{"formula": "bixbyite diindium trioxide", "sg": "Ia-3", "case": "Be incorporated on the In sublattice (Be_In), charge +1, spin 1, on the In site with 6 O at a mean 2.19 Å, about C1 symmetry, nucleus: In with 6 O at 2.11 to 2.25 Å, 2.25 Å from the atom with the most spin", "xc": "HSE", "remark": "a lower, rearranged state exists; the isotropic part lacks core polarization", "principal ¹¹⁵In hyperfine value (smallest in size) [MHz]": -29.6, "principal ¹¹⁵In hyperfine value (middle in size) [MHz]": -30.4, "principal ¹¹⁵In hyperfine value (largest in size) [MHz]": -33.4}